Computed values

At the MS-PBEl level, BaSrCuAg [F-43m] (in the BaSrPdAg lattice) shows a theoretical VBM–CBM gap of 0.0 eV. According to DFT (PBEsol), Na2TlInBr4 [P2/m] (uniaxial strain ∥ [100]: +3%, transverse dimensions constant) has a softest optical mode frequency at q = 0 (negative if unstable) of 29.94 cm^-1. At the hybrid DFT (HSE06) level, Zr3Cu4Ga2 [P-62m] (remark: without LO-TO splitting) shows a highest-frequency Γ mode without LO–TO splitting of 247 cm^-1. According to r²SCANh, BaSrGeSe4 [Pm] (remark: doubtful: it includes the strain energy of another functional's geometry) has a formation energy referenced to the P21/m phases of Ba2GeSe4 and Sr2GeSe4 of 8.885 meV per atom.